DFT results

Task: estimate the AM05 result for Ru on the Ti site in NiAs-type SeTi [P6<sub>3</sub>/mmc] (1 in every 18 substituted).
Answer: electronic DOS in a window of about ±0.4 eV centered on the Fermi energy 0.788 states/eV per atom

Q: What does HSE06 give for Se on the Si site (6-fold site) in BaO<sub>9</sub>Si<sub>4</sub> [P-6c2] (1 in every 8 substituted)?
A: The computed largest spacing between adjacent energy levels near the Fermi level is 5.464 eV and the computed energy gap between occupied and unoccupied states is 5.464 eV.

Task: estimate the r²SCAN result for the (11-20) surface of Y2PdAs2 [P63mc] (6.4 Å film).
Answer: computed bandgap 0.17 eV

Task: estimate the LDA result for BiZr (001) [P4/nmm] (d<sub>slab</sub> = 12.6 Å).
Answer: electronic DOS in a window of about ±0.2 eV centered on the Fermi energy 0.634 states/eV per atom

Task: estimate the PBEsol result for Co<sub>9</sub>Se<sub>8</sub> [I4/mmm].
Answer: electronic DOS in a window of about ±0.4 eV centered on the Fermi energy 0.533 states/eV per atom

Task: estimate the r2SCAN+D3(BJ)-ATM result for P on the O site (site 4 of 6) in AlNbO<sub>4</sub> [P2] (1 in every 24 substituted) (remark: doubtful: differences from other cells or methods may come from unequal k-meshes, smearings or other settings).
Answer: largest atomic spin magnetic moment 0.473 Bohr magnetons

Q: What does PBEsol give for SnYbZn (11-20) [P6<sub>3</sub>mc] (d<sub>slab</sub> = 9.2 Å) (remark: doubtful)?
A: The electronic DOS in a window of about ±0.2 eV centered on the Fermi energy is 2.252 states/eV per atom.

Task: estimate the r²SCAN result for the (10-10) surface of WCr2 [P63/mmc] (8.2 Å film).
Answer: electronic DOS in a window of about ±0.2 eV centered on the Fermi energy 1.023 states/eV per atom

Q: What does PBEsol give for a neutral vacant Zn site (next to 4 Ga and 8 Pd) in GaMgPd<sub>4</sub>Zn<sub>2</sub> [P4/mmm] (32-site supercell)?
A: The electronic DOS in a window of about ±0.4 eV centered on the Fermi energy is 0.274 states/eV per atom.

Q: What does r²SCAN give for Pb on the Ag site in AgCl<sub>3</sub>Na<sub>2</sub> [C2/m] (1 in every 5 substituted)?
A: The unit-cell edge length a is 6.916 Å, the unit-cell edge length b is 12.00 Å, the lattice parameter c is 3.967 Å, the mean dopant-site bond length (CN = 6) is 3.059 Å and the relative variation of the volume per atom is 4.337 %.

Task: estimate the PBEsol result for Al<sub>4</sub>Co<sub>2</sub>CuRu [P4/mmm].
Answer: electronic DOS in a window of about ±0.4 eV centered on the Fermi energy 0.365 states/eV per atom

Q: What does r²SCAN give for BaLiSe<sub>3</sub>Y [P2<sub>1</sub>/m]?
A: The bulk modulus is 43 GPa.

Task: estimate the PBEsol result for GeK<sub>2</sub>MgSe<sub>4</sub> [I-42m] (remark: doubtful).
Answer: orientationally averaged effective hole mass (harmonic average) 0.803 mₑ

Task: estimate the HSE06 result for La3Rh18Ga2Si10 [C2] (far pair).
Answer: electronic DOS in a window of about ±0.4 eV centered on the Fermi energy 0.276 states/eV per atom

Q: What does BEEF-vdW give for a neutral vacant N site in Ca<sub>3</sub>FeN<sub>3</sub> [P6<sub>3</sub>/m] (28-site supercell)?
A: The electronic DOS in a window of about ±0.4 eV centered on the Fermi energy is 0.352 states/eV per atom, the spin polarization near E<sub>F</sub> is 11.84 %, the net spin magnetisation per cell is 0.874 Bohr magnetons and the largest atomic spin magnetic moment is 2.363 Bohr magnetons.

Q: What does ωB97X give for RuTiZn [I4mm]?
A: The computed largest spacing between adjacent energy levels near the Fermi level is 4.515 eV and the computed energy gap between occupied and unoccupied states is 4.515 eV.

Task: estimate the r²SCAN result for F<sub>6</sub>InMnV (11-20) [P312] (d<sub>slab</sub> = 11.0 Å).
Answer: surface energy σ 0.31 J/m²

Task: estimate the HSE06 result for Sr on the Ba site (site 2 of 3) in Ba<sub>3</sub>LaO<sub>12</sub>Ti<sub>4</sub> [P4/mmm] (1 in every 6 substituted).
Answer: electronic DOS in a window of about ±0.4 eV centered on the Fermi energy 0.172 states/eV per atom

Task: estimate the r2SCAN+SOC result for B on the Al site (next to 1 N) in Al<sub>2</sub>AsIn<sub>3</sub>N<sub>4</sub> [Cm] (1 in every 6 substituted).
Answer: electronic DOS in a window of about ±0.4 eV centered on the Fermi energy 0.047 states/eV per atom

Task: estimate the r2SCAN+D3(BJ) result for Al substituting for Ga (site 4 of 6) in Ga6Te3SeS2 [Cm] (1 in 18).
Answer: ΔE<sub>sub</sub> -0.08 eV

Q: What does SOGGA give for a neutral Sr interstitial in Ga<sub>2</sub>LaSr [P-1] (relative to the pure elements, supercell of 32 atoms) (remark: doubtful: it includes the strain energy of another functional's geometry)?
A: The defect formation energy is 1.52 eV.

Q: What does PBEsol give for a (001)-cut slab of GeNbSc (approximately 7 Å thick, indexed in the ordered unit cell, with Sb on the outermost Sc sites)?
A: The computed bandgap is 0.00 eV.

Q: What does LDA give for Sn on the In site (site 4 of 4) in In<sub>6</sub>NP<sub>5</sub> [Pmm2] (1 in every 12 substituted) (remark: doubtful: it includes the strain energy of another functional's geometry)?
A: The ΔE<sub>sub</sub> is 0.62 eV.

Q: What does HSE06 give for a (010)-cut slab of MoSiTa (t<sub>film</sub> ≈ 12 Å, surface ∥ parent {100}_tet, V replacing the outermost Ta)?
A: The electronic DOS in a window of about ±0.2 eV centered on the Fermi energy is 0.434 states/eV per atom, the spin polarization near E<sub>F</sub> is 3.82 % and the largest atomic spin magnetic moment is 1.922 Bohr magnetons.